Computed values

* CuCaO₂ in No. 65: LDA+U mean atomic volume 11.0 Å³/atom
* Zn₃Hg₂STe₄ in No. 160: HSE theoretical electronic band gap 0.46 eV